{"formula": "amorphous SiO2 with 4.1 OH per nm²", "case": "band of the Si-O stretch of OH bonded to Si (mixed with the motion of the slab's own bonds; the 3rd highest in wavenumber of 3 such; 2 modes per cell) at the reacting site after the step O-SiHCl2* + H2O → O-SiHCl(OH)* + HCl (earlier: SiHCl3 binds at O-H and loses Cl as HCl), 1.5 nm² cell", "xc": "r2SCAN+rVV10", "remark": "such values missed their lab check in r2SCAN+rVV10; one small patch, and a learned potential made the glass; the product may have lower forms", "min. harmonic freq. in the band [cm⁻¹]": 908, "harmonic frequency ω of the band's highest-frequency mode [cm⁻¹]": 941, "vibrational wavenumber (harmonic, probing field normal to the surface) [cm⁻¹]": 911, "harmonic wavenumber for an electric field parallel to the surface [cm⁻¹]": 922}